DFT results

r²SCAN+D3(BJ) run on BaSrZrPdO₆ (space group F4̄3m, cubic) finished: formation enthalpy = -2.67 eV per atom